Computed values

At the PET-MAD, on structures that it relaxed and DFT didn't level, a (001)-oriented monoclinic Zr₄Y₂C₃N₃ surface [P2₁/m] (remark: on (001), nearest to N and Y) shows a MLIP energy of adjacent coadsorbed H₂ fragments (MLIP-relaxed structures) of 0.31 eV. At the PET-MAD, on structures that it relaxed and DFT didn't level, the (100) surface of NaOsO3 [P21/m] (remark: on (100), next to O) shows a MLIP energy of adjacent coadsorbed H₂ fragments (MLIP-relaxed structures) of 1.28 eV. According to PET-MAD, on structures that it relaxed and DFT didn't, a (100)-oriented orthorhombic TcNaO₃ surface [Pnma] (remark: on (100), next to O) has a MLIP energy of adjacent coadsorbed H₂ fragments (MLIP-relaxed structures) of 1.97 eV. According to PET-MAD, on structures that it relaxed and DFT didn't, a (100)-oriented monoclinic IrRh₅Se₈ surface [P2/m] (remark: on the Rh2IrSe4 side of (100), next to Ir and Rh) has a MLIP energy of adjacent coadsorbed H₂ fragments (MLIP-relaxed structures) of -0.77 eV.